Calculated properties

1. LaSbO4 [I41/a]: rMS-RPBEl E_f -2.2 eV/atom
2. Te4O4SeS3 [Cm]: r2SCAN (remark: doubtful: it includes the strain energy of another functional's geometry) E_f -0.5 eV/atom
3. ordered Al0.75Ga1.25SiO5 [P1]: mBEEF (remark: doubtful: it includes the strain energy of another functional's geometry) E_f -2.8 eV/atom
4. HfTaAlC [P-6m2]: WC (remark: doubtful: it includes the strain energy of another functional's geometry) E_f -0.7 eV/atom
5. Ti3Mo2Zr3C8 [P3m1]: LDA (remark: doubtful: it includes the strain energy of another functional's geometry) E_f 0.0 eV/atom
6. MoW2H3 [Cmcm]: r2SCAN+SOC E_f 0.1 eV/atom
7. ordered Ta0.5Nb0.5PtPd4 [C2/m]: PET-OMat-S (machine-learned potential) E_f -0.4 eV/atom
8. Mg4Cu3AgAl4 [P2/m]: SevenNet-0 (machine-learned potential) E_f -0.2 eV/atom
9. CaLa2Cu [P4mm]: SCAN (remark: doubtful: it includes the strain energy of another functional's geometry) E_f 0.0 eV/atom
10. MgZrPdGa [F-43m]: PBEsol E_f -0.6 eV/atom
11. GePbSi3C4Sn [P1]: HSE06 E_f 0.5 eV/atom
12. InGaS3 [P63/mmc]: PBEsol E_f -0.5 eV/atom
13. Sc2InN3 [P2/m]: r2SCAN E_f -1.4 eV/atom
14. Ba2LaZrO6 [C2/m]: optB88-vdW (remark: doubtful: it includes the strain energy of another functional's geometry) E_f -3.4 eV/atom
15. CsTlTaSI5 [Imm2]: PBEsol E_f -0.9 eV/atom
16. ZnYGaSe2STe [P1]: PBEsol E_f -0.9 eV/atom
17. Na2InSbBr6 [R3]: r2SCAN E_f -1.2 eV/atom
18. TaCuSn [P63/mmc]: MS2 (remark: doubtful: it includes the strain energy of another functional's geometry) E_f 0.1 eV/atom
19. Sn2In2Te5 [Cm]: PBEsol E_f -0.2 eV/atom
20. Ag2SnSTe2 [P3m1]: HSE06 E_f -0.1 eV/atom
21. TaRuNiCu [Pmmm]: RPA@r2SCAN E_f -0.2 eV/atom
22. TaMoCuPt [Pmmm]: LDA (remark: doubtful: it includes the strain energy of another functional's geometry) E_f -0.2 eV/atom
23. MgCdHgS3 [Cm]: r2SCAN E_f -0.9 eV/atom
24. Sn3Te2I2 [C2/m]: SCAN+rVV10 (remark: doubtful: it includes the strain energy of another functional's geometry) E_f -0.4 eV/atom